Relaxed structures from a DFT study of Ni on Al's site in Ga3AlAs4 (P-43m)

They can include metastable forms and reference structures, such as a clean host or a free molecule. Learned potentials proposed many of the starting structures, and made any amorphous part.

A periodic cell (Al5As24Ga18Ni, charge +3), relaxed in DD-RSH-CAM:
48
Lattice="-5.6712 -5.6712 5.6712 -5.6712 5.6712 5.6712 -5.6712 0 -11.3425" pbc="T T T"
As -7.099 1.441 -7.078
Ga -8.489 -2.833 -5.717
Al -5.688 -0.013 -5.682
Ga -8.54 2.865 -5.655
Ni -11.351 -5.519 -5.643
As -7.086 -1.421 -4.25
As -9.92 1.415 -4.265
As -4.27 1.409 -4.267
As -9.834 -4.272 -4.201
Ga -2.889 -0.086 -2.875
Ga -11.303 2.875 -2.89
Ga -11.368 -2.846 -2.85
Ga -8.497 -0.011 -2.834
Ga -5.669 2.799 -2.826
As -9.903 -1.433 -1.421
As -4.301 -1.421 -1.408
As -12.735 1.443 -1.445
As -7.08 1.398 -1.403
As -9.929 4.249 -1.398
As -15.655 -1.277 -1.325
Ga -8.507 -2.87 -0.001
Al -11.338 -0.006 -0.033
Al -5.677 0.002 0.035
Ga -8.507 2.806 -0.004
As -12.718 -1.424 1.404
As -7.104 -1.433 1.42
As -1.392 -1.322 1.354
As -9.931 1.4 1.4
As -4.28 1.454 1.445
As -7.09 4.251 1.398
Ga -5.653 -2.858 2.84
Ga -8.513 -0.015 2.829
Ga -2.849 0.048 2.833
Ga -11.346 2.799 2.823
Ga -14.124 -0.091 2.872
Ga -5.704 2.883 2.885
As -7.161 -4.293 4.214
As -9.927 -1.424 4.242
As -4.265 -1.416 4.248
As -12.746 1.408 4.263
As -7.092 1.419 4.257
Ga -8.481 2.855 5.646
Ga -8.514 -2.837 5.7
Al -11.329 -0.023 5.671
Al -5.67 0.01 5.668
As -7.085 -1.405 7.086
As -9.928 1.43 7.071
Ga -8.5 0.045 8.5

A periodic cell (Al5As24Ga18Ni, charge +3), relaxed in DD-RSH-CAM:
48
Lattice="-5.6712 -5.6712 5.6712 -5.6712 5.6712 5.6712 -5.6712 0 -11.3425" pbc="T T T"
As -7.103 1.421 -7.082
Ni -11.342 -5.528 -5.66
Ga -8.477 -2.837 -5.704
Al -5.679 -0.002 -5.675
Ga -8.523 2.841 -5.651
As -7.077 -1.411 -4.256
As -9.923 1.41 -4.262
As -9.819 -4.223 -4.164
Ga -2.892 -0.052 -2.886
Ga -11.295 2.848 -2.858
Ga -11.368 -2.845 -2.822
Ga -14.165 0.011 -2.841
Ga -8.499 -0.02 -2.839
Ga -5.679 2.817 -2.836
As -7.064 -4.236 -1.401
As -15.613 -1.374 -1.395
As -9.915 -1.41 -1.411
As -4.28 -1.401 -1.406
As -12.742 1.428 -1.438
As -7.088 1.415 -1.415
As -9.93 4.268 -1.4
Ga -8.507 -2.851 -0.003
Al -11.331 0.006 -0.009
Al -5.689 0.004 0.008
Ga -8.506 2.814 -0.005
As -9.952 -4.238 1.395
As -12.736 -1.405 1.399
As -7.097 -1.415 1.415
As -1.42 -1.39 1.403
As -9.921 1.419 1.412
As -4.275 1.427 1.436
As -7.084 4.269 1.401
Ga -5.651 -2.851 2.819
Ga -8.517 -0.023 2.834
Ga -2.853 0.008 2.839
Ga -11.336 2.819 2.829
Ga -14.121 -0.061 2.881
Ga -5.718 2.846 2.854
As -7.183 -4.237 4.176
As -9.94 -1.415 4.25
As -4.266 -1.427 4.257
As -7.093 1.408 4.258
Ga -8.496 2.843 5.639
Ga -8.535 -2.841 5.695
Al -11.334 -0.005 5.669
Al -5.673 -0.01 5.672
As -7.085 -1.423 7.084
As -9.915 1.419 7.08

A periodic cell (Al5As24Ga18Ni, charge +1), relaxed in DD-RSH-CAM:
48
Lattice="-5.6712 -5.6712 5.6712 -5.6712 5.6712 5.6712 -5.6712 0 -11.3425" pbc="T T T"
Ga -8.572 0.029 -8.425
As -7.08 1.42 -7.069
Ga -8.535 -2.863 -5.712
Al -5.682 0.001 -5.654
Ga -8.488 2.884 -5.701
As -9.98 -4.336 -4.343
As -12.719 -1.416 -4.284
As -7.118 -1.435 -4.27
As -9.922 1.468 -4.285
Ga -11.34 -2.886 -2.873
Ga -8.517 0.013 -2.853
Ga -11.314 2.897 -2.86
Ga -2.846 -0.025 -2.816
As -9.936 -1.425 -1.452
As -15.504 -1.311 -1.452
As -12.753 1.442 -1.457
As -7.103 -4.251 -1.432
As -4.298 -1.409 -1.416
As -7.079 1.407 -1.409
As -9.928 4.287 -1.405
Ga -8.509 -2.816 -0.002
Al -11.333 0.009 -0.035
Al -5.685 0.002 0.035
Ga -8.506 2.827 -0.003
As -9.915 -4.251 1.431
As -12.724 -1.407 1.412
As -9.929 1.409 1.408
As -7.084 4.291 1.406
As -7.08 -1.432 1.455
As -1.516 -1.309 1.452
As -4.27 1.446 1.452
Ga -11.334 -2.837 2.844
Ga -14.172 -0.024 2.814
Ga -11.355 2.829 2.823
Ga -5.673 -2.887 2.874
Ga -8.496 0.014 2.851
Ga -5.7 2.892 2.852
As -7.041 -4.337 4.346
As -9.896 -1.434 4.266
As -4.295 -1.413 4.284
As -7.09 1.468 4.285
Al -11.331 0 5.649
Ga -8.479 -2.865 5.704
Al -5.672 0.034 5.673
Ga -8.528 2.884 5.695
Ni -5.671 5.461 5.668
As -9.936 1.42 7.071
Ga -8.445 0.02 8.418

A periodic cell (Al5As24Ga18Ni, charge +1), relaxed in DD-RSH-CAM:
48
Lattice="-5.6712 -5.6712 5.6712 -5.6712 5.6712 5.6712 -5.6712 0 -11.3425" pbc="T T T"
As -7.078 1.416 -7.074
Ga -8.51 -2.849 -5.697
Al -5.669 -0.007 -5.665
Ga -8.492 2.862 -5.684
As -9.925 -4.267 -4.262
As -7.1 -1.42 -4.269
As -4.255 1.42 -4.25
As -9.927 1.452 -4.272
Ga -11.359 -2.856 -2.856
Ga -8.511 0.012 -2.853
Ga -5.679 -2.836 -2.845
Ga -2.845 -0.02 -2.833
Ga -11.325 2.87 -2.842
As -15.515 -1.369 -1.478
As -7.094 -4.247 -1.419
As -9.926 -1.416 -1.434
As -4.285 -1.409 -1.418
As -12.746 1.424 -1.433
As -7.079 1.408 -1.414
As -9.919 4.265 -1.401
Ga -8.514 -2.834 -0.002
Al -11.337 0.005 -0.012
Al -5.683 -0.005 0.015
Ga -8.5 2.826 -0.001
As -12.74 -1.406 1.409
As -7.095 -1.427 1.439
As -9.93 1.414 1.41
As -4.276 1.424 1.421
As -7.086 4.272 1.407
As -1.512 -1.375 1.49
Ga -11.34 -2.83 2.839
Ga -14.17 -0.021 2.832
Ga -8.504 0.015 2.85
Ga -5.671 2.871 2.835
Ga -5.654 -2.859 2.858
Ga -2.897 0.031 2.892
As -7.102 -4.27 4.276
As -9.918 -1.413 4.264
As -4.289 -1.41 4.286
As -7.079 1.453 4.264
Ga -8.51 -2.843 5.686
Al -11.345 0 5.659
Al -5.674 0.031 5.673
Ga -8.52 2.863 5.663
Ni -5.669 5.515 5.666
As -7.056 -1.412 7.055
As -9.933 1.418 7.08
Ga -8.449 0.014 8.446

A periodic cell (Al5As24Ga18Ni, charge -1, net moment 2 μB), relaxed in HSE06:
48
Lattice="-5.6712 -5.6712 5.6712 -5.6712 5.6712 5.6712 -5.6712 0 -11.3425" pbc="T T T"
As -7.109 1.413 -7.106
Ni -11.341 -5.535 -5.667
Al -5.691 0.003 -5.695
Ga -8.537 2.858 -5.707
Ga -8.519 -2.868 -5.647
As -7.083 -1.42 -4.258
As -9.928 1.423 -4.263
As -4.278 1.419 -4.282
As -9.892 -4.305 -4.221
Ga -11.316 -2.867 -2.851
Ga -8.513 0 -2.85
Ga -2.859 0.005 -2.869
Ga -11.372 2.856 -2.871
Ga -5.663 -2.832 -2.828
Ga -14.195 -0.051 -2.806
As -9.927 -1.412 -1.417
As -4.246 -1.417 -1.412
As -12.76 1.416 -1.427
As -7.09 1.409 -1.422
As -9.932 4.246 -1.42
Ga -8.506 -2.828 0
Al -11.35 0.005 -0.004
Al -5.664 0.005 0.004
Ga -8.507 2.834 -0.001
As -12.766 -1.418 1.411
As -7.084 -1.413 1.418
As -9.922 1.409 1.421
As -4.25 1.415 1.425
As -7.081 4.245 1.418
Ga -5.694 -2.869 2.85
Ga -11.348 -2.832 2.827
Ga -2.818 -0.052 2.804
Ga -8.5 -0.001 2.848
Ga -14.152 0.005 2.867
Ga -5.64 2.855 2.867
As -7.116 -4.31 4.222
As -9.928 -1.42 4.258
As -4.255 -1.441 4.257
As -12.733 1.419 4.281
As -7.083 1.421 4.261
As -4.327 4.315 4.327
Ga -8.49 -2.87 5.643
Al -11.322 0.002 5.694
Al -5.671 -0.015 5.672
Ga -8.476 2.856 5.702
As -7.018 4.313 7.014
As -7.086 -1.441 7.085
As -9.902 1.412 7.104

A periodic cell (Al5As24Ga18Ni, charge +1, net moment 2 μB), relaxed in DD-RSH-CAM with forces of up to 0.10 eV/Å left:
48
Lattice="-5.6712 -5.6712 5.6712 -5.6712 5.6712 5.6712 -5.6712 0 -11.3425" pbc="T T T"
As -7.07 -1.375 -9.906
Ga -8.509 -0.023 -8.494
As -9.939 -1.412 -7.068
As -7.095 1.408 -7.077
Ga -8.502 -2.858 -5.697
Al -11.339 0.012 -5.665
Al -5.677 -0.014 -5.679
Ga -8.515 2.845 -5.678
As -12.741 -1.413 -4.269
As -7.089 -1.427 -4.258
As -9.923 1.425 -4.257
As -4.269 1.416 -4.265
As -9.901 -4.258 -4.231
Ga -2.86 -0.044 -2.859
Ga -11.363 -2.857 -2.838
Ga -14.167 -0.026 -2.841
Ga -8.509 -0.008 -2.845
Ga -11.335 2.84 -2.84
Ga -5.675 2.833 -2.834
As -7.09 -4.253 -1.414
As -15.585 -1.359 -1.384
As -9.931 -1.415 -1.417
As -4.26 -1.425 -1.402
As -12.753 1.405 -1.429
As -7.081 1.407 -1.417
As -9.925 4.248 -1.403
Ga -8.512 -2.839 -0.005
Al -11.348 0.001 0.001
Al -5.664 0.011 -0.006
Ga -8.498 2.822 0.004
As -12.747 -1.42 1.411
As -7.091 -1.4 1.401
As -9.925 1.405 1.413
As -4.256 1.41 1.432
As -7.072 4.25 1.417
Ga -5.632 -2.816 2.806
Ga -14.169 -0.04 2.844
Ga -8.496 0.008 2.85
Ga -11.336 2.826 2.836
Ga -5.65 2.856 2.862
As -7.187 -4.148 4.156
As -9.943 -1.396 4.255
As -7.072 1.434 4.269
Ni -5.739 -5.61 5.61
Ga -8.539 -2.813 5.7
Al -11.351 0.008 5.679
Ga -8.475 2.854 5.695
As -9.916 1.41 7.081

A periodic cell (Al5As24Ga18Ni, net moment 3 μB), relaxed in DD-RSH-CAM with forces of up to 0.13 eV/Å left:
48
Lattice="-5.6712 -5.6712 5.6712 -5.6712 5.6712 5.6712 -5.6712 0 -11.3425" pbc="T T T"
As -7.075 -1.407 -9.933
As -7.098 1.399 -7.095
As -9.946 4.275 -7.063
Ga -8.489 -2.815 -5.709
Al -5.651 0.02 -5.682
Ga -8.527 2.832 -5.707
Ni -11.315 -5.616 -5.626
As -7.07 -1.396 -4.27
As -9.931 1.417 -4.263
As -9.846 -4.169 -4.17
Ga -8.514 0.001 -2.851
Ga -11.369 2.832 -2.853
Ga -11.384 -2.813 -2.823
Ga -5.674 -2.831 -2.835
Ga -2.822 -0.001 -2.824
Ga -5.668 2.831 -2.846
As -9.94 -1.391 -1.405
As -4.263 -1.416 -1.413
As -12.769 1.403 -1.43
As -7.085 1.411 -1.425
As -9.94 4.243 -1.414
Ga -8.511 -2.827 -0.006
Al -11.365 0.015 0.012
Al -5.666 0.009 -0.003
Ga -8.51 2.826 -0.001
As -9.91 -4.256 1.415
As -12.762 -1.431 1.401
As -7.087 -1.402 1.399
As -9.939 1.416 1.416
As -4.257 1.421 1.41
As -7.088 4.254 1.408
Ga -5.7 -2.842 2.831
Ga -8.509 0.001 2.833
Ga -2.835 -0.032 2.815
Ga -5.665 2.841 2.844
Ga -14.163 -0.041 2.851
As -9.943 -1.405 4.25
As -4.271 -1.415 4.245
As -7.08 -4.248 4.26
As -12.755 1.41 4.267
As -7.083 1.413 4.261
Ga -8.511 -2.843 5.637
Al -11.333 -0.002 5.687
Al -5.669 -0.004 5.67
Ga -8.493 2.841 5.684
As -7.1 -1.409 7.064
As -9.928 1.421 7.09
Ga -8.527 -0.037 8.511

A periodic cell (Al5As24Ga18Ni, atomic moments summing to 2.2 μB), relaxed in r2SCAN:
48
Lattice="-5.6712 -5.6712 5.6712 -5.6712 5.6712 5.6712 -5.6712 0 -11.3425" pbc="T T T"
As -7.095 1.418 -7.087
Ni -11.341 -5.663 -5.662
Ga -8.531 -2.853 -5.68
Al -11.342 0.009 -5.67
Al -5.681 -0.003 -5.661
Ga -8.527 2.857 -5.682
As -9.988 -4.303 -4.311
As -7.109 -1.43 -4.255
As -9.919 1.427 -4.253
As -4.246 1.414 -4.248
Ga -11.357 -2.854 -2.859
Ga -11.342 2.858 -2.857
Ga -5.673 -2.831 -2.838
Ga -8.501 0.009 -2.834
Ga -2.815 0.003 -2.816
As -7.103 -4.247 -1.43
As -9.922 -1.43 -1.44
As -4.255 -1.413 -1.413
As -12.762 1.426 -1.43
As -7.08 1.427 -1.413
As -9.929 4.264 -1.419
Ga -8.509 -2.829 0.001
Al -11.345 -0.007 -0.019
Al -5.67 0.004 0.012
Ga -8.508 2.844 -0.001
As -12.762 -1.414 1.414
As -7.085 -1.425 1.43
As -1.363 -1.359 1.359
As -9.934 1.416 1.407
As -4.252 1.43 1.426
As -7.083 4.263 1.418
Ga -11.337 -2.827 2.831
Ga -14.2 0.006 2.811
Ga -8.513 0.003 2.831
Ga -2.817 -0.005 2.815
Ga -5.666 -2.853 2.858
Ga -5.672 2.857 2.856
As -4.251 -1.409 4.25
As -7.026 -4.312 4.312
As -9.913 -1.422 4.259
As -7.093 1.421 4.252
Ga -8.482 -2.853 5.672
Al -11.342 0.008 5.662
Ga -8.487 2.856 5.674
As -7.094 -1.407 7.09
As -9.922 1.424 7.087
Ga -8.531 -0.005 8.523
As -9.99 -1.352 9.988
